The neutral point defect Al$_{Ag}$ in Ca$_{2}$AgAl$_{7}$ (P4mm) (40-site supercell, all Δμ = 0 relative to the elemental phases) was studied in HSE06 (remark: doubtful: it includes the strain energy of another functional's geometry), where its defect formation enthalpy ΔH$_{f}$ equals 0.5 eV.
Within HSE06, a neutral Ag vacancy (13-fold site) in Pd2Ag7 (P-62m) (27-atom cell, Ag-rich) (remark: doubtful: it includes the strain energy of another functional's geometry) is found to have a defect formation enthalpy ΔH$_{f}$ of 1.1 eV.
Within PBEsol, the neutral point defect v$_{Te}$ in ZnTe$_{2}$V$_{2}$O$_{10}$ (P-1) (30-site supercell, all Δμ = 0 relative to the elemental phases) is found to have a defect formation enthalpy ΔH$_{f}$ of 5.8 eV.
Within r2SCAN, the neutral point defect V$_{Ge}$ (site 2 of 4) in La$_{2}$RhPdGe$_{4}$ (Pm) (32-site supercell, all Δμ = 0 relative to the elemental phases) is found to have a defect formation enthalpy ΔH$_{f}$ of 1.9 eV.
A neutral Al-on-P antisite in InAl2PSb2 (P3m1) (54-atom cell, from the pure elements) was studied in MS1 (remark: doubtful: it includes the strain energy of another functional's geometry), where its defect formation enthalpy ΔH$_{f}$ equals 1.9 eV.
Within vdW-DF3-opt1, a neutral He interstitial in RbAgSiF6 (P312) (27-atom cell, from the pure elements) (remark: doubtful: it includes the strain energy of another functional's geometry) is found to have a defect formation enthalpy ΔH$_{f}$ of 0.0 eV.
The neutral point defect S$_{Sn}$ in 2H-SnS$_{2}$ (Sn-rich case, periodic cell with 27 atoms) was studied in rev-vdW-DF2, where its defect formation enthalpy ΔH$_{f}$ equals 3.4 eV.
Within r2SCAN, the neutral point defect Zn$_{Au}$ in Au$_{2}$Cu$_{3}$Zn$_{3}$ (Pmmm) (32-site supercell, all Δμ = 0 relative to the elemental phases) is found to have a defect formation enthalpy ΔH$_{f}$ of 0.3 eV.
The neutral point defect Rh$_{La}$ in LaRuRhAs$_{2}$ (I-4m2) (25-site supercell, all Δμ = 0 relative to the elemental phases) was studied in PET-MAD-S 1.6 (machine-learned potential), where its defect formation enthalpy ΔH$_{f}$ equals 3.7 eV.
Within SCAN+rVV10, the neutral point defect Ru$_{Fe}$ in Mg$_{2}$RuFeO$_{6}$ (R3) (40-site supercell, all Δμ = 0 relative to the elemental phases) (remark: doubtful: it includes the strain energy of another functional's geometry) is found to have a defect formation enthalpy ΔH$_{f}$ of 1.2 eV.
The neutral point defect Cu$_{Pd}$ (site 3 of 3) in CaPd$_{6}$Cu$_{6}$ (C2/m) (26-site supercell, all Δμ = 0 relative to the elemental phases) was studied in r2SCAN+SOC (remark: doubtful: it includes the strain energy of another functional's geometry), where its defect formation enthalpy ΔH$_{f}$ equals 0.5 eV.
The neutral point defect V$_{Mg}$ (next to 8 Mg) in D03 Mg$_{3}$Y (Y-rich case, periodic cell with 32 atoms) was studied in HSE06 (remark: doubtful: it includes the strain energy of another functional's geometry), where its defect formation enthalpy ΔH$_{f}$ equals 1.7 eV.
The neutral point defect B$_{i}$ in Pd$_{12}$AgSn$_{3}$ (P4/mmm) (32-site supercell, all Δμ = 0 relative to the elemental phases) was studied in PET-OMat-S (machine-learned potential), where its defect formation enthalpy ΔH$_{f}$ equals -0.4 eV.
The neutral point defect V$_{Ga}$ (next to 1 As and 3 P) in In$_{6}$Ga$_{2}$P$_{3}$As$_{5}$ (P1) (32-site supercell, all Δμ = 0 relative to the elemental phases) was studied in HSE06 (remark: doubtful: it includes the strain energy of another functional's geometry), where its defect formation enthalpy ΔH$_{f}$ equals 4.9 eV.
Within SevenNet-0 (machine-learned potential), a neutral Ga-on-Fe antisite (next to 4 Fe and 4 Ni) in Fe2NiGa (F-43m) (32-atom cell, from the pure elements) is found to have a defect formation enthalpy ΔH$_{f}$ of 0.1 eV.
Within PBEsol, a neutral Al vacancy in CuInAl4O8 (F-43m) (28-atom cell, from the pure elements) is found to have a defect formation enthalpy ΔH$_{f}$ of 7.6 eV.
Within PBEsol, the neutral point defect Ga$_{Al}$ (site 2 of 2) in Ga$_{2}$Al$_{2}$AsSb$_{3}$ (P3m1) (32-site supercell, all Δμ = 0 relative to the elemental phases) is found to have a defect formation enthalpy ΔH$_{f}$ of 0.0 eV.
A neutral Ge-on-Si antisite (site 4 of 7) in GeSi13 (P1) (42-atom cell, Ge-rich) was studied in r2SCAN+SOC, where its defect formation enthalpy ΔH$_{f}$ equals 0.0 eV.
Within HSE06, the neutral point defect N$_{i}$ in Zr$_{3}$Rh$_{2}$AuAl$_{3}$ (P-62m) (27-site supercell, all Δμ = 0 relative to the elemental phases) (remark: doubtful: it includes the strain energy of another functional's geometry) is found to have a defect formation enthalpy ΔH$_{f}$ of -0.8 eV.
The neutral point defect V$_{Ge}$ (site 3 of 3) in Ti$_{4}$Pt$_{4}$Ge$_{3}$Si (R3m) (36-site supercell, all Δμ = 0 relative to the elemental phases) was studied in r2SCAN, where its defect formation enthalpy ΔH$_{f}$ equals 4.2 eV.
Within SevenNet-l3i5 (machine-learned potential), the neutral point defect V$_{Ga}$ (site 3 of 3) in Ga$_{3}$AlNAs$_{3}$ (Pm) (32-site supercell, all Δμ = 0 relative to the elemental phases) is found to have a defect formation enthalpy ΔH$_{f}$ of 1.4 eV.
The neutral point defect Ga$_{As}$ (next to 3 Ga and 1 In) in In$_{2}$Ga$_{2}$P$_{3}$As (Pm) (32-site supercell, all Δμ = 0 relative to the elemental phases) was studied in PET-OMat-S (machine-learned potential), where its defect formation enthalpy ΔH$_{f}$ equals 1.8 eV.
The neutral point defect V$_{Ag}$ in Au$_{5}$Ag (P4/mmm) (Ag-rich case, periodic cell with 24 atoms) was studied in MS-B86bl (remark: doubtful: it includes the strain energy of another functional's geometry), where its defect formation enthalpy ΔH$_{f}$ equals 1.0 eV.
Within PBEsol, the neutral point defect Pt$_{Fe}$ (next to 6 Ni, 4 Pd and 2 Pt) in Fe$_{3}$PtPd$_{3}$Ni$_{5}$ (Pm) (24-site supercell, all Δμ = 0 relative to the elemental phases) is found to have a defect formation enthalpy ΔH$_{f}$ of 0.3 eV.